| Compound | Space group | System | Method | Ead of F using RPBE [eV] |
|---|---|---|---|---|
| Hf4N5 (001) | I4/m, tetragonal | slab: large | RPBE | -1.95 |
| Hf4GeSb7 (001) | Pm, monoclinic | slab: large | RPBE | -2.123 |
| Zr4MgN5 (001) | I4/m, tetragonal | slab: large | RPBE | -2.012 |